First-principles data

According to PBEsol+DMFT, HfAuNiCu [Pmmm] has a maximum long-time d-shell magnetic moment in the paramagnetic phase of 0.074 μ_B, a maximum short-time (τ = 0) d-shell moment of 1.022 μ_B and a quasiparticle mass enhancement 1/Z of 1.082.

At the PBEsol+DMFT level, tetragonal RuV [P4/nmm] shows a maximum long-time d-shell magnetic moment in the paramagnetic phase of 0.115 μ_B, a maximum short-time (τ = 0) d-shell moment of 1.806 μ_B and a quasiparticle mass enhancement 1/Z of 1.199.

According to PBEsol+DMFT, trigonal Mn6N [P-31m] (under biaxial strain of -0.8% in the (0001) plane) has a maximum long-time d-shell magnetic moment in the paramagnetic phase of 0.547 μ_B, a maximum short-time (τ = 0) d-shell moment of 2.135 μ_B and a quasiparticle mass enhancement 1/Z of 1.720.

According to PBEsol+DMFT, rhombohedral CrBiF6 [R-3] has a maximum long-time d-shell magnetic moment in the paramagnetic phase of 2.942 μ_B and a maximum short-time (τ = 0) d-shell moment of 3.025 μ_B.

At the PBEsol+DMFT level, tetragonal ordered Mg1.5Zn1.5Y2Mn [I4/mmm] shows a maximum long-time d-shell magnetic moment in the paramagnetic phase of 3.460 μ_B and a maximum short-time (τ = 0) d-shell moment of 3.580 μ_B.

According to PBEsol+DMFT, rhombohedral In2Ti3 [R-3m] has a maximum long-time d-shell magnetic moment in the paramagnetic phase of 0.496 μ_B, a maximum short-time (τ = 0) d-shell moment of 1.721 μ_B and a quasiparticle mass enhancement 1/Z of 1.441.

According to PBEsol+DMFT, cubic Co4AgTa [F-43m] (lattice parameters set to TaRhCo4 values) has a maximum long-time d-shell magnetic moment in the paramagnetic phase of 0.393 μ_B, a maximum short-time (τ = 0) d-shell moment of 1.477 μ_B and a quasiparticle mass enhancement 1/Z of 1.664.

At the PBEsol+DMFT level, orthorhombic Co2N [Pnnm] (under biaxial strain of +1.6% in the (001) plane) shows a maximum long-time d-shell magnetic moment in the paramagnetic phase of 0.325 μ_B, a maximum short-time (τ = 0) d-shell moment of 1.557 μ_B and a quasiparticle mass enhancement 1/Z of 1.695.

At the PBEsol+DMFT level, V4CN3 [Pmm2] (on the lattice of Ta4CN3) shows a maximum long-time d-shell magnetic moment in the paramagnetic phase of 0.292 μ_B, a maximum short-time (τ = 0) d-shell moment of 1.762 μ_B and a quasiparticle mass enhancement 1/Z of 1.399.

According to PBEsol+DMFT, hexagonal Ga3Co2Nb3 [P-62m] has a maximum long-time d-shell magnetic moment in the paramagnetic phase of 0.401 μ_B, a maximum short-time (τ = 0) d-shell moment of 1.743 μ_B and a quasiparticle mass enhancement 1/Z of 1.436.

At the PBEsol+DMFT level, CoTiNi2N [P4/mmm] (on the lattice of CoPtNi2N) shows a maximum long-time d-shell magnetic moment in the paramagnetic phase of 0.441 μ_B, a maximum short-time (τ = 0) d-shell moment of 1.635 μ_B and a quasiparticle mass enhancement 1/Z of 1.550.

According to PBEsol+DMFT, orthorhombic ordered Ta1.5Nb1.5Pt [Pmm2] has a maximum long-time d-shell magnetic moment in the paramagnetic phase of 0.161 μ_B, a maximum short-time (τ = 0) d-shell moment of 1.735 μ_B and a quasiparticle mass enhancement 1/Z of 1.071.

At the PBEsol+DMFT level, Nb2MoZn [P4/mmm] (-2.25% uniaxial strain along [110]) shows a maximum long-time d-shell magnetic moment in the paramagnetic phase of 0.077 μ_B, a maximum short-time (τ = 0) d-shell moment of 1.757 μ_B and a quasiparticle mass enhancement 1/Z of 1.095.

At the PBEsol+DMFT level, orthorhombic Ni3Ba2S5 [Cmmm] shows a maximum long-time d-shell magnetic moment in the paramagnetic phase of 0.966 μ_B and a maximum short-time (τ = 0) d-shell moment of 1.138 μ_B.

At the PBEsol+DMFT level, ZrGa2-type Al2Ti shows a maximum long-time d-shell magnetic moment in the paramagnetic phase of 0.115 μ_B, a maximum short-time (τ = 0) d-shell moment of 1.651 μ_B and a quasiparticle mass enhancement 1/Z of 1.159.

According to PBEsol+DMFT, NbZrAg [I4mm] has a maximum long-time d-shell magnetic moment in the paramagnetic phase of 0.144 μ_B, a maximum short-time (τ = 0) d-shell moment of 1.774 μ_B and a quasiparticle mass enhancement 1/Z of 1.060.

According to PBEsol+DMFT, NiCN2 [P-6m2] has a maximum long-time d-shell magnetic moment in the paramagnetic phase of 1.703 μ_B and a maximum short-time (τ = 0) d-shell moment of 1.791 μ_B.

At the PBEsol+DMFT level, cubic NbSi [P213] shows a maximum long-time d-shell magnetic moment in the paramagnetic phase of 0.057 μ_B, a maximum short-time (τ = 0) d-shell moment of 1.724 μ_B and a quasiparticle mass enhancement 1/Z of 1.075.

At the PBEsol+DMFT level, Zr2Fe [I4/mcm] shows a maximum long-time d-shell magnetic moment in the paramagnetic phase of 0.213 μ_B, a maximum short-time (τ = 0) d-shell moment of 1.760 μ_B and a quasiparticle mass enhancement 1/Z of 1.161.

According to PBEsol+DMFT, tetragonal SnRhSr [P4/nmm] has a maximum long-time d-shell magnetic moment in the paramagnetic phase of 0.102 μ_B, a maximum short-time (τ = 0) d-shell moment of 1.125 μ_B and a quasiparticle mass enhancement 1/Z of 1.086.

At the PBEsol+DMFT level, trigonal Nb2HfS6 [P-31m] shows a maximum long-time d-shell magnetic moment in the paramagnetic phase of 0.212 μ_B, a maximum short-time (τ = 0) d-shell moment of 1.678 μ_B and a quasiparticle mass enhancement 1/Z of 1.133.

At the PBEsol+DMFT level, tetragonal InRh2Fe [P4/mmm] (uniaxial strain ∥ [100]: -4.5%, transverse dimensions constant) shows a maximum long-time d-shell magnetic moment in the paramagnetic phase of 2.947 μ_B and a maximum short-time (τ = 0) d-shell moment of 3.084 μ_B.

At the PBEsol+DMFT level, cubic Ni4MnEr [F-43m] shows a maximum long-time d-shell magnetic moment in the paramagnetic phase of 3.813 μ_B and a maximum short-time (τ = 0) d-shell moment of 3.915 μ_B.

According to PBEsol+DMFT, Mo4C3Si [Pmm2] has a maximum long-time d-shell magnetic moment in the paramagnetic phase of 0.012 μ_B, a maximum short-time (τ = 0) d-shell moment of 1.720 μ_B and a quasiparticle mass enhancement 1/Z of 1.072.

At the PBEsol+DMFT level, orthorhombic NiPrB2 [Amm2] shows a maximum long-time d-shell magnetic moment in the paramagnetic phase of 0.079 μ_B, a maximum short-time (τ = 0) d-shell moment of 1.080 μ_B and a quasiparticle mass enhancement 1/Z of 1.095.

According to PBEsol+DMFT, orthorhombic InTl2Mo3Hf6 [Cmmm] has a maximum long-time d-shell magnetic moment in the paramagnetic phase of 0.045 μ_B, a maximum short-time (τ = 0) d-shell moment of 1.675 μ_B and a quasiparticle mass enhancement 1/Z of 1.035.

According to PBEsol+DMFT, cubic Ni4CdSc [F-43m] has a maximum long-time d-shell magnetic moment in the paramagnetic phase of 0.109 μ_B, a maximum short-time (τ = 0) d-shell moment of 0.993 μ_B and a quasiparticle mass enhancement 1/Z of 1.563.

According to PBEsol+DMFT, triclinic FeLiCl6 [P-1] has a maximum long-time d-shell magnetic moment in the paramagnetic phase of 3.170 μ_B and a maximum short-time (τ = 0) d-shell moment of 3.407 μ_B.

According to PBEsol+DMFT, tetragonal AuNbTa2 [P4/mmm] has a maximum long-time d-shell magnetic moment in the paramagnetic phase of 0.088 μ_B, a maximum short-time (τ = 0) d-shell moment of 1.692 μ_B and a quasiparticle mass enhancement 1/Z of 1.017.

At the PBEsol+DMFT level, CoAl [P4/mmm] shows a maximum long-time d-shell magnetic moment in the paramagnetic phase of 0.135 μ_B, a maximum short-time (τ = 0) d-shell moment of 1.317 μ_B and a quasiparticle mass enhancement 1/Z of 1.386.

According to PBEsol+DMFT, tetragonal Ti2YN3 [I4/mmm] has a maximum long-time d-shell magnetic moment in the paramagnetic phase of 0.114 μ_B, a maximum short-time (τ = 0) d-shell moment of 1.417 μ_B and a quasiparticle mass enhancement 1/Z of 1.210.

At the PBEsol+DMFT level, Ti2WSi6 [C222] shows a maximum long-time d-shell magnetic moment in the paramagnetic phase of 0.051 μ_B, a maximum short-time (τ = 0) d-shell moment of 1.638 μ_B and a quasiparticle mass enhancement 1/Z of 1.069.